Computed values

With transition-state theory with Eckart tunneling on PBE0-D3(BJ)//ωB97X-D3(BJ), we obtain for the gas-phase ligand-exchange reaction MoH3Cl + SiH4 → MoH4 + SiH3Cl (remark: not checked against measurements) a log10(k∞/cm³ molecule⁻¹ s⁻¹) at 100 °C of -20.8, a log10(k∞/cm³ molecule⁻¹ s⁻¹) at 200 °C of -19.0, a log10(k∞/cm³ molecule⁻¹ s⁻¹) at 300 °C of -17.8 and a log10(k∞/cm³ molecule⁻¹ s⁻¹) at 400 °C of -16.9.
Calculations on interstitial hydrogen in amorphous tin zinc oxide (Sn:Zn = 1:2) (154-atom sample no. 3) with DD-PBE0 + transition-state theory with r2SCAN prefactors (remark: a learned potential made the glass; the activation energy is too high, to judge by measurements on In-Ga-Zn oxides) yield a common logarithm of the defect's diffusion coefficient in cm² s⁻¹, charge state +1, 100 °C of -17.6, a common logarithm of the defect's diffusion coefficient in cm² s⁻¹, charge state +1, 200 °C of -14.1, a common logarithm of the defect's diffusion coefficient in cm² s⁻¹, charge state +1, 300 °C of -11.9 and a common logarithm of the defect's diffusion coefficient in cm² s⁻¹, charge state +1, 400 °C of -10.4.
With r2SCAN meta-GGA, we obtain for an In atom (bonded to 5 O; 3.93 Å from the defect) at interstitial H (charge -1; as H on metal; nearest metals Ga at 1.6 Å, In at 1.9 Å, Ga at 2.9 Å, Ga at 3.3 Å and In at 3.6 Å) in amorphous In-Ga oxide (In:Ga = 1:2) (remark: such values missed their lab check, which had only other elements; a learned potential made the glass; usually not the lowest form at this charge) an indium-115 quadrupolar coupling C_Q of -225 MHz and a ηQ of 0.89.
With rev-vdW-DF2, we obtain for SiH3CH3 adsorbed on Si-terminated C54-TiSi2(111) precovered with 3.9 (Cp) per nm² (1.82 nm² cell) (remark: the layer has a lower arrangement that the search missed) a d_C–H of the adsorbed species of 1.10 angstrom, a d_C–Si of the adsorbed species of 1.87 angstrom and a longest intra-adsorbate Si-H bond length of 1.50 angstrom.
Calculations on the band of the O-H stretch of hydrogen-bonded OH bonded to two Hf (one mode per cell) at the reacting site before the step O-H* + SiMe3(NMe2) → O-SiMe3* + HNMe2 on amorphous HfO2 with a surface OH density of 6.7 nm⁻² (1.2 nm² cell) with rev-vdW-DF2 (remark: one small patch, and a learned potential made the glass) yield a ⟨d⟩ of the stretching bonds of 0.993 angstrom.
Calculations on the reaction ZrI4* → Zr vacancy + ZrI4(g) at a top Zr atom (originally bonded to 6 F) on β-ZrF4(-111) slab (1.80 nm² cell) with HSE06-D3(BJ)//r2SCAN+rVV10 (remark: not checked against measurements) yield an energy required for desorption of the etch product of 1.09 eV.
Calculations on Cl_i migration in niobium diboride (NbB2) in P6/mmm, no. 191 (in the fastest direction, along [001], under 1 bar of Cl2, as if the solution stayed dilute and no compound formed) with PBEsol + harmonic transition-state theory on rescaled r2SCAN geometries and vibrations (remark: not checked against measurements; the real crystal is probably full of vacancies, unlike this ideal one; the small cell strains the interstitial, raising its energy; the small cell strains the saddle, raising its energy) yield a log10 permeability in atoms/(m·s) at 100 °C of -142.8, a log10 permeability in atoms/(m·s) at 400 °C of -71.6 and a log10 permeability in atoms/(m·s) at 800 °C of -38.5.
With r2SCAN+rVV10, we obtain for the etch step SF4(g) → F (on 1 Al) + SF3 (on 1 O) (SF4 breaking its S-F bond) on bare α-Al2O3(1-102) (1.22 nm² cell) (remark: not checked against measurements; no saddle was found) a ΔE‡ relative to the initial state of the path of 0.00 eV.
With CCSD(T)//ωB97X-D3(BJ), we obtain for the gas-phase dissociative electron attachment e⁻ + B(CF3)2 → B(CF3)⁻ + CF3 (remark: not checked against measurements) a thermochemical threshold at 0 K of 2.15 eV.
With r2SCAN ΔSCF on HSE06 geometries, we obtain for an added In atom (bonded to 4 O at 2.01 to 2.09 Å; 0.9 Å into the amorphous Al2O3 from the interface) at In on Al's site (charge 0; 0.9 Å into the amorphous Al2O3 from the interface) in a stack of amorphous Al2O3 on amorphous InGaZn4O7 (remark: atoms' shifts narrowly missed their lab check; one small model of the interface; includes this model's interface dipole) an In 3d binding energy shift relative to the average inside the defect-free amorphous InGaZn4O7 of 0.17 eV.
Calculations on the (F_C–V_C) defect complex in 4H-carborundum (on the hexagonal site of C and the quasi-cubic site of C, net spin 0 μB at charge +1 and 1 μB at charge 0, in a metastable form at charge 0) with r2SCAN meta-GGA (remark: it has rearranged away from the named sites; such energies were too low in their lab check) yield a vertical photoluminescence energy for electron capture at charge +1 of 0.23 eV, a vertical excitation energy from the defect level to the CBM, initial charge state 0 of 1.13 eV, a vertical emission energy for radiative capture of a hole by the defect in charge state 0 of 1.48 eV and an E_abs for hole photoemission to the valence band from q = +1 (vertical) of 2.38 eV.
With r2SCAN meta-GGA, we obtain for Cr diffusing by the vacancy mechanism in ScAl in Pm-3m, no. 221 (on Sc's site, paired with a vacancy of Sc, rich limits set by the pure elements or spontaneous vacancies, ignoring other compounds) (remark: this method missed its lab check; the whole cell distorts, so it may depend on the cell's size; an upper bound; diffusion in real samples may be far faster) an activation energy for diffusion including vacancy formation in the scandium-rich limit of 2.81 eV and an activation energy for diffusion including vacancy formation in the aluminum-rich limit of 1.83 eV.
Calculations on the (Ga_Hf–Ta_Hf) defect complex in hafnium zirconate (HfZrO4) in Pc, no. 7 (polar orthorhombic phase, Hf and Zr in alternate (001) planes, charge +1, spin 1/2, about C1 symmetry, nucleus: Hf with 7 O at 2.03 to 2.37 Å, 2.37 Å from the atom with the most spin) with HSE06 hybrid DFT (remark: a lower, rearranged state exists) yield a net spin within the atom's Voronoi cell of -0.009 electrons and an atomic d spin population ρd (PAW sphere) of -0.008 electrons.
With r2SCAN meta-GGA, we obtain for a Pt_In center in InAl3P4 in P-43m, no. 215 (an ordered alloy) a Bader charge on Pt for defect charge state q = +2 of -0.23 e and a Bader charge on Pt for defect charge state q = -2 of -0.40 e.
With optB88-vdW on rev-vdW-DF2 geometries, we obtain for an ordered monolayer of the carboxylic acid C7H5F9O2 (R-COOH → RCOO* + ½ H2, R = 1H,1H,2H,2H-perfluorohexyl) on clean molybdenum (110) surface (remark: this kind of calculation missed its lab check; at one density or more, a carboxylate has bent over, and binds through its carbon too) a surface density that minimises the energy per adsorbed molecule (2.38, 2.86 and 3.58 compared) of 2.38 molecules/nm².
With r2SCAN meta-GGA, we obtain for an interstitial Rh atom in phosphosilicate glass with P/Si ratio 1/8 (charge +1, mean over cells' lowest sites) (remark: this method missed its lab check; the glass is a bond-switching model) a minimum interatomic distance to Rh of 2.19 angstrom.
With r2SCAN meta-GGA, we obtain for Co diffusing by the vacancy mechanism in trinickel silicide (Ni3Si) in Pm-3m, no. 221 (on Ni's site, paired with a vacancy of Ni) (remark: not checked against measurements) a solute–vacancy binding energy (positive = attractive) of 0.03 eV.
Calculations on Pt on Al's site in ScAl7N8 in Cm (an ordered alloy, on the 2a site with 4 N neighbours at a mean 1.91 Å) with DD-RSH-CAM yield a dNN(Pt–N) at q = -3 of 2.08 angstrom and a Pt off-site displacement, q = -3 of 0.63 angstrom.
Calculations on the reaction OH* + tBuOH → OtBu* + H2O (surface group's replacement) on hydroxylated β-Ga2O3(010), with 5.8 terminal OH and 5.8 bridging OH per nm² (1.37 nm² cell) with RPBE//r2SCAN+rVV10 (remark: not checked against measurements; the barrier may be largely the molecule's release from another site) yield an energy barrier measured from the adsorbed state of 0.71 eV, a TS energy vs. separated reactants of 0.99 eV, an energy barrier of the reverse surface reaction, from adsorbed products of 0.63 eV and an overall energy barrier including desorption (largest rise from any state to a later one) of 0.99 eV.
With DFT (PBEsol), we obtain for the band of the C-H stretch of CH3 bonded to N (the lower in wavenumber of 2 such; 2 modes per cell) at the reacting site before the step NMe2* + H* → HNMe2 (earlier: HNMe2 dissociates at a bond to H) on pristine Rh(111) (1.0 nm² cell) (remark: such values missed their lab check in r2SCAN+rVV10) an ω_harm (intensity-weighted mean) of 2692 cm-1.
With HSE06 hybrid DFT, we obtain for tetragonal (P42/nmc) Hf0.25Zr0.75O2 with Si on 6.25% of the cation sites (stress-free, one quasi-random Zr23Hf7Si2O64 cell) (remark: not checked against measurements; the tetragonal cell is distorted, and is tetragonal only on average) a theoretical band gap Eg (counting any defect levels) of 5.8 eV.
With r2SCAN ΔSCF on r2SCAN+rVV10 geometries, we obtain for an O atom (bonded to H and C, and to La of the surface; donating an H bond to O) of intact adsorbed MeOH on hydroxylated h-La2O3(0001) with 10.0 OH nm⁻² (coverage 0.83 per nm²) (remark: not checked against measurements; one of several forms of this termination; the surface is metastable, as it has a lower form; a bond of the surface opens) an initial-state part of the O 1s shift (relative to O bonded to H and C in gaseous MeOH) of -0.63 eV.
With r2SCAN on r2SCAN+rVV10 geometries, we obtain for a C atom (in CH3; bonded to 3 H, and to O of the surface) of reacted GaMe3 (split into C2H6Ga (on O) and CH3O (with O from the slab, with no bond to the surface)) on pristine Cu2O(111) (coverage 0.81 per nm²) (remark: another termination may be more stable; the surface is metastable, as it has a lower form; includes a rearrangement of the slab; other products may be lower; less sure, as electrons probably drifted into a level that the hole pulls down) a Bader charge on core-ionised C, counting the hole's positive charge of -0.59 e and an increase in the adsorbate's Bader electron population with the core hole (an overestimate of the charge transfer) of 0.62.
With r2SCAN meta-GGA, we obtain for the 180° domain wall on (11-20) in wurtzite CuBr (the armchair inversion boundary) (remark: not checked against measurements; the functionals may have ended in unlike forms of the wall) a domain wall energy of 2.7 mJ/m².